Computed values

| compound | symmetry | method | N(E) within ~0.2 eV of EF [states/eV per atom] |
|---|---|---|---|
| Cu5InP | No. 123 | vdW-DF2 | 0.346 |